1. clean monoclinic HfO2(-111) surface, Cl atom (in Cl4Si2; bonded to Si, and to Hf of the surface; one of 2 alike) of reacted Si2Cl6 (split into Cl4Si2 (on Hf and O) and 2 × Cl (on Hf)), 0.76 nm⁻² coverage: r2SCAN ΔSCF on r2SCAN+rVV10 geometries (remark: its lab check passed, but had no case like this; other products may be lower) core-level Cl 2p3/2 binding energy (from the vacuum level of the adsorbate-free surface, calibrated to one measured line) 205.78 eV
2. bare W(110), Cl atom (in Cl4Ta; bonded to Ta, and to W of the surface; one of 3 alike) of reacted TaCl5 (split into Cl4Ta (on W) and Cl (on W)), coverage 0.88 per nm²: r2SCAN ΔSCF on r2SCAN+rVV10 geometries (remark: its lab check passed, but had no case like this; other products may be lower) core-level Cl 2p3/2 binding energy (from the Fermi level, calibrated to one measured line) 198.94 eV
3. bare Ru(0001) slab, Cl atom (in AlCl2; bonded to Al, and to Ru of the surface) of reacted AlCl3 (split into AlCl2 (on Ru) and Cl (on Ru)), 0.99 nm⁻² coverage: PBEsol ΔSCF on r2SCAN+rVV10 geometries (remark: its lab check passed, but had no case like this; other products may be lower) core-level Cl 2p3/2 binding energy (from the Fermi level, calibrated to one measured line) 198.56 eV
4. a-SiO2 functionalized with OH at 4.1 groups/nm², Cl atom (in BCl; bonded to B) of the adsorbed product of the step O-H* + O-BCl2* → (O)2BCl* + HCl (earlier: BCl3 binds at O-H and loses Cl as HCl), 0.69 nm⁻² coverage: PBEsol ΔSCF on r2SCAN+rVV10 geometries (remark: its lab check passed, but had no case like this; one small patch, and a learned potential made the glass; the surface is metastable, as it has a lower form; the product may have lower forms) core-level Cl 2p3/2 binding energy (from the vacuum level of the adsorbate-free surface, calibrated to one measured line) 205.76 eV
5. Si(100)-(2×1), with one Cl on each dimer atom, surface Cl atom (bonded to Hf of the adsorbate; 2.7 Å above the adsorbate-free surface's top heavy atom) beside reacted HfBr4 (split into Br3ClHf (with Cl from the slab, with no bond to the surface) and Br (on Si)), coverage 0.85 per nm²: r2SCAN ΔSCF on r2SCAN+rVV10 geometries (remark: its lab check passed, but had no case like this; other products may be lower) core-level Cl 2p3/2 binding energy (from the vacuum level of the adsorbate-free surface, calibrated to one measured line) 204.79 eV
6. bare a-InGaZnO4 surface, Cl atom (bonded to Si, and to Zn of the surface) of intact adsorbed SiCl4, 0.86 nm⁻² coverage: PBEsol ΔSCF on r2SCAN+rVV10 geometries (remark: its lab check passed, but had no case like this; one small patch, and a learned potential made the glass; at best metastable, as a reacted form is lower) core-level Cl 2p3/2 binding energy (from the vacuum level of the adsorbate-free surface, calibrated to one measured line) 205.49 eV
7. hydroxylated α-Al2O3 (0001) facet with bridge-bonded OH at a surface concentration of 15.3/nm², Cl atom (bonded to Al; accepting 2 H bonds from O; one of 2 alike) of intact adsorbed AlMeCl2, 0.73 nm⁻² coverage: HSE06 ΔSCF on r2SCAN+rVV10 geometries (remark: its lab check passed, but had no case like this) core-level Cl 2p3/2 binding energy (from the vacuum level of the adsorbate-free surface, calibrated to one measured line) 203.37 eV
8. bare RuAl (110) substrate, Cl atom (in Cl4Ta; bonded to Ta, and to Ru of the surface) of reacted TaCl5 (split into Cl4Ta (on Al and Ru) and Cl (on Al and Ru)), 1.00 nm⁻² coverage: r2SCAN ΔSCF on r2SCAN+rVV10 geometries (remark: its lab check passed, but had no case like this; other products may be lower) core-level Cl 2p3/2 binding energy (from the Fermi level, calibrated to one measured line) 198.79 eV